Crystal & Theory & Remark & Result \\
\hline
vapor-phase ligand metathesis of TiI4 with BH3 giving TiHI3 and BH2I & CCSD(T)//ωB97X-D3(BJ) & not checked against measurements & molar reaction enthalpy Δ_rH at T = 298 K 104.5 kJ/mol \\
gas-phase silylation Rh(CH2CHCHCH2)Cp + SiH4 → Rh(CH2CHCHCH2)(SiH3) + CpH & r²SCAN-D4//ωB97X-D3(BJ) & not checked against measurements & molar reaction enthalpy Δ_rH at T = 298 K 185.1 kJ/mol \\
silyl-transfer reaction RhCl3 + SiH4 → Rh(SiH3)Cl2 + HCl in the gas phase & ωB97M-V//ωB97X-D3(BJ) & not checked against measurements; a ground state's spin is unsure & molar reaction enthalpy Δ_rH at T = 298 K -96.9 kJ/mol; ΔG_rxn (100 °C, 1 bar) -105.2 kJ/mol; ΔG_rxn (200 °C, 1 bar) -107.5 kJ/mol; ΔG_rxn (300 °C, 1 bar) -109.9 kJ/mol; ΔG_rxn (400 °C, 1 bar) -112.4 kJ/mol \\
gas-phase reaction Al(C2H5)2(EtCp) → AlH(C2H5)(EtCp) + C2H4 & r²SCAN-D4//PBE0-D3(BJ) & the same calculation in ωB97M-V missed its lab check & enthalpy change for the reaction at 298 K 120.1 kJ/mol \\
addition channel of the gas-phase MoO2Br2 + SiH4 reaction leading to MoO(SiH3)(OH)Br2 & PW6B95-D3(BJ)//ωB97X-D3(BJ) & not checked against measurements & molar reaction enthalpy Δ_rH at T = 298 K 31.1 kJ/mol \\
gas-phase reaction Ti(iBu)Cl3 → TiHCl3 + Me2C=CH2 & ωB97M(2)//PBE0-D3(BJ) & not checked against measurements & ΔH(298 K) of reaction 133.0 kJ/mol \\
gas-phase reaction W(OtBu)5 → W(OH)(OtBu)4 + Me2C=CH2 & r²SCAN-D4//PBE0-D3(BJ) & not checked against measurements & ΔH(298 K) of reaction 47.3 kJ/mol \\
gas-phase protolysis TiCpCl3 + CH3OH → Ti(CH3O)CpCl2 + HCl & r²SCAN-D4//ωB97X-D3(BJ) & the same calculation in ωB97M-V missed its lab check on transition metals' reaction enthalpies & molar reaction enthalpy Δ_rH at T = 298 K -1.9 kJ/mol \\